{"formula": "CuPt-ordered Ga0.5Al0.5As", "case": "(11-20) surface plane, 6.0 Å film", "xc": "PET-OMat-S+D3(BJ) (machine-learned potential)", "specific surface energy [J/m2]": 0.91}